formula; method; remark; electron barrier [eV]; hole barrier [eV]
Zr3AlN(001)/calcium monophosphide (10-10) interface; r2SCAN+rVV10 with HSE06 band edges; this method failed a lab check: a barrier's change between two metals on one substrate; 0.16; 0.87